Simulation summary

1. thermal Rh ALD on Rh(211) with (ethylcyclopentadienyl)(1,5-cyclooctadiene)rhodium(I) as the precursor and O₃ as the co-reactant, doses: 10 Pa for 2 s then 100 Pa for 10 s, with 5 s purges, cod: 1,5-cyclooctadiene: a mean-field microkinetic model on rev-vdW-DF2 (worse than guessing on published processes) (remark: this model missed its lab check; depends on steps whose barriers are unknown; every site acts as a step edge in the model; the precursor already loosens a ligand as it lands; the model has no sink for the precursor's carbon, so any that stays limits growth; no sign that the precursor is stable; crowding rests on a rough rule; saturation is unsure, as dense layers rebuild the surface; rests on which adsorbates are assumed to crowd each other; the precursor may go on decomposing, so the real window may end far lower; the film may be impure) ALD process window, max. temperature (50–400 °C scanned) 400 °C